Simulation summary

1. a-HfO$_2$ with a surface OH coverage of 6.7 per nm², reaction MoOCl4 → MoOCl3* + Cl*, surface cell area 1.19 nm²: optB88-vdW//r2SCAN+rVV10 (remark: r2SCAN+rVV10 missed its lab check on barriers; a lower path may exist; a proton moves first, over the path's highest saddle; one patch of a glass that a learned potential made; other bonds change too) transition-state energy (relative to the separated reactants, after a proton's move) -1.58 eV
2. clean W(110) surface, reaction MoO2Br2 → MoO2Br* + Br* at a full inhibitor layer of aniline (bound by aniline → C6H6N* + ½ H2; 2.7 per nm²), less one molecule per cell,, surface cell area 1.48 nm²: optB88-vdW//r2SCAN+rVV10 (remark: not checked against measurements) transition-state energy relative to the separated reactants -5.08 eV, activation energy from the adsorbed state 0.24 eV, increase in TS energy caused by the inhibitor, relative to the uninhibited surface, each at its best site -0.11 eV, reaction energy from the separated reactants to the adsorbed products -5.14 eV
3. clean Cu(111) surface, reaction CoCp(CO)2 → C7H4CoO2* + H* (by C-H scission; CoCp(CO)2 = dicarbonyl(cyclopentadienyl)cobalt), surface cell area 0.88 nm²: rev-vdW-DF2//r2SCAN+rVV10 (remark: r2SCAN+rVV10 missed its lab check on barriers) transition-state energy relative to the separated reactants 0.41 eV
4. clean Ru(0001) surface, reaction [C8H19O3P]* + Ru(tmm)(CO)3 → [C8H19O3P]Ru(tmm)(CO)2* + CO (Ru(tmm)(CO)3 = tricarbonyl(trimethylenemethane)ruthenium) at a full inhibitor layer of octylphosphonic acid (bound by OctPO3H2 → PC8H18O3* + ½ H2; 5.7 per nm²), surface cell area 1.57 nm²: rev-vdW-DF2//r2SCAN+rVV10 (remark: not checked against measurements; a structure isn't fully relaxed; an inhibitor lifts off the surface, over an unknown barrier; from a constrained structure, not a true saddle) transition-state energy relative to the separated reactants 3.37 eV, activation energy from the adsorbed state 3.67 eV
5. amorphous SiO2 with 4.1 OH per nm², reaction O-H* + Mn(iPr-amd)2 → O-Mn(iPr-amd)* + HiPr-amd (Mn(iPr-amd)2 = bis(N,N'-diisopropylacetamidinato)manganese) at a full inhibitor layer of (dimethylamino)trimethylsilane (bound by SiMe3(NMe2) + H* → SiC3H9* + C2H7N; 2.8 per nm²), less one molecule per cell,, 1.45 nm² cell: ωB97M-V//r2SCAN+rVV10 (remark: not checked against measurements; one patch of a glass that a learned potential made; the slab has a lower form) transition-state energy relative to the separated reactants -0.55 eV, reaction energy from the separated reactants to the adsorbed products -1.41 eV, overall energy change of reaction from isolated reactants to isolated products -0.37 eV
6. TiN(111), with a full layer of O in the places of the next N, and H on one O in three, carrying the product of O-H* + Ru(dmbd)(CO)3 → O-Ru(CO)3(dmbd·H)*, reaction Ru(CO)3(dmbd·H)* + H2 → Ru(CO)2(dmbd·H)(H2)* + CO, surface cell area 0.93 nm²: optB88-vdW//r2SCAN+rVV10 (remark: not checked against measurements) transition-state energy relative to the separated reactants 0.44 eV, overall energy change of reaction from isolated reactants to isolated products 0.73 eV